[optB88-vdW//r2SCAN+rVV10] amorphous Al2O3 with 7.2 OH per 100 Å² of surface, isopropoxodimethylaluminium adsorbed on a full inhibitor layer of aniline (bound by aniline + OH* → C6H6N* + H2O; 4.5 per nm²), lateral cell area: 1.11 nm² (remark: not checked against measurements; one patch of a glass that a learned potential made; the slab has a lower form): molecular adsorption energy (negative if bound) = -0.69 eV
[RPBE//r2SCAN+rVV10] otherwise hydrogen-covered silicon (001)-(2×1) surface with SB steps in the nonrebonded configuration, reaction Si2H6(g) → SiH3* + SiH3* (dissociative adsorption) at two neighbouring atoms of a step's edge (bare Si and bare Si), 4.73 nm² slab cell (remark: r2SCAN+rVV10 missed its lab check on barriers; a spin crossing wasn't calculated; its electronic state is in doubt): activation barrier (from the adsorbed state) = 0.80 eV, transition-state energy (relative to the separated reactants) = 1.25 eV, reverse barrier = 2.69 eV, overall barrier (largest rise from any state to a later one) = 1.25 eV
[DLPNO-CCSD(T)/CBS//B3LYP-D4 plus ωB97M-V/SMD solvation] aqueous cleavage of the B-O bond of [B(OH)3-OSiH3]⁻ (a cluster model of borosilicate glass) by acid hydrolysis with H3O⁺, 3 extra explicit H2O, [etchant] = 1 M, dissociative mechanism (remark: this method missed its lab check): Gibbs energy of the reactant complex relative to the separated reactants (25 °C) = -21.8 kJ/mol, Gibbs energy of the first transition state relative to the separated reactants (B-O breaks, 25 °C) = 2.7 kJ/mol, Gibbs energy of the intermediate relative to the separated reactants (with the bond broken and nothing in its place, 25 °C) = -39.1 kJ/mol, Gibbs energy of the second transition state relative to the separated reactants (B-O forms, 25 °C) = -3.8 kJ/mol, Gibbs energy of the product complex relative to the separated reactants (25 °C) = -7.2 kJ/mol
[PBE0-D3(BJ)] gas-phase reaction [AlH2F]2 → 2 AlH2F (remark: not checked against measurements): dissociation enthalpy at 298 K = 178.8 kJ/mol, reaction entropy at 298 K and 1 bar = 175 J/(mol K)
[ωB97M(2)//PBE0-D3(BJ)] gas-phase reaction PdCp(allyl) + H2O → Pd(allyl)(OH) + CpH (remark: not checked against measurements; the saddle lies below the separated products; the barrier from the reactants' complex may be much higher): activation enthalpy at 298 K (one step, from separated reactants) = 79.1 kJ/mol
[PBEsol ΔSCF on HSE06 geometries] amorphous Al2O3 on amorphous SiO2, Al atom (bonded to 1 H at 1.68 Å and 4 O at 1.79 to 1.96 Å; bonded to the added H; 1.6 Å into the amorphous Al2O3 from the interface) at interstitial H (charge -1; 2.2 Å into the amorphous Al2O3 from the interface) in a stack (remark: atoms' shifts narrowly missed their lab check; one small model of the interface; includes a wider rearrangement of the stack; the frozen core made Al's shifts 12% off in test molecules): core-level Al 2p binding-energy shift (relative to the mean line inside the amorphous Al2O3 without the defect) = -0.20 eV, initial-state part of the Al 2p shift (relative to the mean line inside the amorphous Al2O3 without the defect) = -0.03 eV, final-state (screening) part of the Al 2p shift (relative to the mean line inside the amorphous Al2O3 without the defect) = -0.17 eV
[HSE06+rVV10 on r2SCAN+rVV10 geometries] Hf single atom on pristine 1H-phase MoS2 monolayer, free-standing (remark: the same calculation in r2SCAN+rVV10 missed its lab check; a lower state that displaces an atom of the sheet isn't counted): binding energy (at its deepest site, against the free atom, positive if bound) = 2.93 eV
[RPBE//rev-vdW-DF2] CH3CHCHC(a) → CH2CHCHC(a) + H(a) on the Ru(10-11) facet: activation barrier from the adsorbed reactant = 0.53 eV
[r2SCAN] a-InGaZnO (In:Ga:Zn = 2:2:1), Zn atom (bonded to 5 O at 1.96 to 2.23 Å), melt-quench model no. 3, without defects (remark: such values missed their lab check; a learned potential made the glass): quadrupole coupling C_Q of ⁶⁷Zn = -13.6 MHz, field-gradient asymmetry η = 0.84
[r2SCAN+rVV10//rev-vdW-DF2] HCHO* ⟶ HCO* + H* at the Ni-terminated (100) facet of δ-phase Ni2Si (lattice constants b < a < c) (remark: the same calculation in rev-vdW-DF2 missed its lab check): activation barrier from the adsorbed reactant = 0.26 eV, energy of the transition state relative to the gas-phase reactant = -1.04 eV
[harmonic transition-state theory on optB88-vdW//rev-vdW-DF2] IrCl(CO)3_ads + Zn(C2H5)_ads → Zn(C2H5)Cl_ads + Ir(CO)3_ads over Ir(111) (remark: the same calculation in rev-vdW-DF2 missed its lab check on barriers; a bond is so stretched that an adsorbate may be little more than its pieces; no saddle, and the path may rise further): log10 of the backward rate constant in s⁻¹ (300 °C, per site at unit coverages) = 12.0
[rev-vdW-DF2//r2SCAN+rVV10] hydroxylated monoclinic HfO2(-111), with 2.3 terminal OH, 2.3 bridging OH and 2.3 H2O per nm², reaction O-H* + SiMe3(NMe2) → O-SiMe3* + HNMe2 (first ligand exchange), periodic cell with a 1.31 nm² cross section (remark: r2SCAN+rVV10 missed its lab check on barriers; a higher saddle may lie on the way; a lower path may exist; the by-product is still bonded): reverse barrier (from the adsorbed products) = 0.06 eV